Computed values

HSE06@PBE run on Hf3ZrO8 [I-42m], neutral Hf interstitial, 24-atom cell finished: calculated largest gap near E_F = 3.074 eV, calculated E_LUMO − E_HOMO = 1.336 eV